Computed values

1. InHCl [No. 139]: r2SCAN+rVV10 ab-plane effective electron mass 0.49 mₑ, electron effective mass along the c axis 3.9 mₑ
2. BaCuSe2O6 [No. 14]: r²SCAN electron effective mass at 2° from c* 25 mₑ, b-axis electron effective mass 29 mₑ
3. CdAg2Tl2F6 [No. 12]: r²SCAN effective mass of conduction electrons along a direction inclined 2° to the reciprocal lattice vector a* 0.72 mₑ, b-axis electron effective mass 1.0 mₑ, me* (2° from [001]) 2.3 mₑ
4. C5H7Cl3N2O [P21/c]: r2SCAN+rVV10 conduction-band effective mass at 17° from [10−1] 2.5 mₑ, effective mass of conduction electrons along a direction inclined 22° to the reciprocal lattice vector a* 4.8 mₑ, b-axis electron effective mass 15 mₑ